Calculated properties

## uncharged 180° domain wall in an SnS-type monolayer of Sn2SeTe (Sn and Se above, Sn and Te below), started between two rows, two walls per 6 cells
DFT-LDA results
remark: not checked against measurements; the walls overlap; the wall may be at a saddle, and functionals differ widely
DW energy E<sub>DW</sub> (negative if the striped state is preferred): 6.69 meV/Å
max. polar off-centering between DWs divided by the monodomain value: 0.38

## charge-neutral 180° DW in monolayer NbOI<sub>2</sub>-type NbOCl<sub>2</sub>, at +4% strain along the metal-oxygen chain axis with the other axis held, started between two pairs of chains, two walls per 2 cells
DFT-LDA results
remark: not checked against measurements; the wall may be at a saddle, and functionals differ widely
DW energy E<sub>DW</sub> (negative if the striped state is preferred): 0.80 meV/Å
max. polar off-centering between DWs divided by the monodomain value: 1